DFT results

Q: What does PBEsol+DMFT give for orthorhombic Ru3CoPt2Ni2 (Pmmm)?
A: The highest long-lived on-site d-electron moment in the paramagnetic (PM) phase is 0.702 Bohr magnetons, the maximum instantaneous local moment of a d shell is 1.607 Bohr magnetons and the ratio of the quasiparticle effective mass to the band mass is 1.584.

Q: What does PBEsol+DMFT give for tetragonal Ba2CuF6 (I4/mmm)?
A: The highest long-lived on-site d-electron moment in the paramagnetic (PM) phase is 0.948 Bohr magnetons and the maximum instantaneous local moment of a d shell is 0.976 Bohr magnetons.

Task: estimate the PBEsol+DMFT result for CrCo5 (Cmmm).
Answer: highest long-lived on-site d-electron moment in the paramagnetic (PM) phase 0.404 Bohr magnetons, maximum instantaneous local moment of a d shell 2.079 Bohr magnetons and ratio of the quasiparticle effective mass to the band mass 1.681

Q: What does PBEsol+DMFT give for tetragonal Sn2NbPbO6 (P4mm)?
A: The highest long-lived on-site d-electron moment in the paramagnetic (PM) phase is 0.257 Bohr magnetons, the maximum instantaneous local moment of a d shell is 1.450 Bohr magnetons and the ratio of the quasiparticle effective mass to the band mass is 1.330.

Q: What does PBEsol+DMFT give for Sr2Ti2O5 (Pmmm) (on the lattice of Ba2Ti2O5)?
A: The highest long-lived on-site d-electron moment in the paramagnetic (PM) phase is 0.497 Bohr magnetons, the maximum instantaneous local moment of a d shell is 1.346 Bohr magnetons and the ratio of the quasiparticle effective mass to the band mass is 1.950.

Task: estimate the PBEsol+DMFT result for rhombohedral Cu2Se3 (R-3m).
Answer: highest long-lived on-site d-electron moment in the paramagnetic (PM) phase 0.017 Bohr magnetons, maximum instantaneous local moment of a d shell 0.490 Bohr magnetons and ratio of the quasiparticle effective mass to the band mass 1.009

Task: estimate the PBEsol+DMFT result for orthorhombic MnFe2Ni5 (Cmmm).
Answer: highest long-lived on-site d-electron moment in the paramagnetic (PM) phase 3.037 Bohr magnetons and maximum instantaneous local moment of a d shell 3.328 Bohr magnetons

Q: What does PBEsol+DMFT give for trigonal W3VSe3Te5 (P3m1)?
A: The highest long-lived on-site d-electron moment in the paramagnetic (PM) phase is 0.738 Bohr magnetons, the maximum instantaneous local moment of a d shell is 1.969 Bohr magnetons and the ratio of the quasiparticle effective mass to the band mass is 1.708.

Q: What does PBEsol+DMFT give for Cr4AuGeC2 (P-6m2)?
A: The highest long-lived on-site d-electron moment in the paramagnetic (PM) phase is 0.503 Bohr magnetons, the maximum instantaneous local moment of a d shell is 2.006 Bohr magnetons and the ratio of the quasiparticle effective mass to the band mass is 1.385.

Q: What does PBEsol+DMFT give for hexagonal MnPt3 (P63/mmc) (on the lattice of MnFe3)?
A: The highest long-lived on-site d-electron moment in the paramagnetic (PM) phase is 1.121 Bohr magnetons, the maximum instantaneous local moment of a d shell is 2.214 Bohr magnetons and the ratio of the quasiparticle effective mass to the band mass is 1.624.

Task: estimate the PBEsol+DMFT result for MnNi2Co (I4/mmm).
Answer: highest long-lived on-site d-electron moment in the paramagnetic (PM) phase 2.947 Bohr magnetons and maximum instantaneous local moment of a d shell 3.274 Bohr magnetons

Task: estimate the PBEsol+DMFT result for tetragonal MnFeCoPt (I-4m2) (remark: not the ground state).
Answer: highest long-lived on-site d-electron moment in the paramagnetic (PM) phase 2.442 Bohr magnetons and maximum instantaneous local moment of a d shell 2.993 Bohr magnetons

Task: estimate the PBEsol+DMFT result for PbRuO3 (Pnma) (at 2 GPa).
Answer: highest long-lived on-site d-electron moment in the paramagnetic (PM) phase 0.850 Bohr magnetons, maximum instantaneous local moment of a d shell 1.692 Bohr magnetons and ratio of the quasiparticle effective mass to the band mass 1.923

Q: What does PBEsol+DMFT give for monoclinic MoPt2S6 (C2/m)?
A: The highest long-lived on-site d-electron moment in the paramagnetic (PM) phase is 1.535 Bohr magnetons and the maximum instantaneous local moment of a d shell is 2.216 Bohr magnetons.

Q: What does PBEsol+DMFT give for NbW2Ge2Si4 (Fmm2)?
A: The highest long-lived on-site d-electron moment in the paramagnetic (PM) phase is 0.074 Bohr magnetons, the maximum instantaneous local moment of a d shell is 1.700 Bohr magnetons and the ratio of the quasiparticle effective mass to the band mass is 1.032.

Task: estimate the PBEsol+DMFT result for cubic RuFeCoGa (F-43m).
Answer: highest long-lived on-site d-electron moment in the paramagnetic (PM) phase 2.590 Bohr magnetons and maximum instantaneous local moment of a d shell 2.808 Bohr magnetons

Q: What does PBEsol+DMFT give for triclinic V3Se4 (P-1)?
A: The highest long-lived on-site d-electron moment in the paramagnetic (PM) phase is 2.143 Bohr magnetons and the maximum instantaneous local moment of a d shell is 2.572 Bohr magnetons.

Task: estimate the PBEsol+DMFT result for tetragonal Co2HfSi2 (I4/mmm).
Answer: highest long-lived on-site d-electron moment in the paramagnetic (PM) phase 0.134 Bohr magnetons, maximum instantaneous local moment of a d shell 1.347 Bohr magnetons and ratio of the quasiparticle effective mass to the band mass 1.231

Q: What does PBEsol+DMFT give for rhombohedral MgLaPd4In2 (R-3m)?
A: The highest long-lived on-site d-electron moment in the paramagnetic (PM) phase is 0.012 Bohr magnetons, the maximum instantaneous local moment of a d shell is 0.664 Bohr magnetons and the ratio of the quasiparticle effective mass to the band mass is 1.007.

Task: estimate the PBEsol+DMFT result for rhombohedral Nb3VCrN5 (R3m).
Answer: highest long-lived on-site d-electron moment in the paramagnetic (PM) phase 2.528 Bohr magnetons and maximum instantaneous local moment of a d shell 2.832 Bohr magnetons

Task: estimate the PBEsol+DMFT result for trigonal Mn2Rh3Ge (P-3m1) (at 6 GPa).
Answer: highest long-lived on-site d-electron moment in the paramagnetic (PM) phase 3.837 Bohr magnetons and maximum instantaneous local moment of a d shell 3.954 Bohr magnetons

Task: estimate the PBEsol+DMFT result for orthorhombic CrMoB2 (Amm2).
Answer: highest long-lived on-site d-electron moment in the paramagnetic (PM) phase 0.298 Bohr magnetons, maximum instantaneous local moment of a d shell 1.912 Bohr magnetons and ratio of the quasiparticle effective mass to the band mass 1.236

Q: What does PBEsol+DMFT give for orthorhombic Co5Si (Cmmm) (on the lattice of Co5Ge)?
A: The highest long-lived on-site d-electron moment in the paramagnetic (PM) phase is 0.561 Bohr magnetons, the maximum instantaneous local moment of a d shell is 1.540 Bohr magnetons and the ratio of the quasiparticle effective mass to the band mass is 1.891.

Q: What does PBEsol+DMFT give for TiAlCr2N4 (Pmm2) (at 4.5 GPa)?
A: The highest long-lived on-site d-electron moment in the paramagnetic (PM) phase is 2.523 Bohr magnetons and the maximum instantaneous local moment of a d shell is 2.827 Bohr magnetons.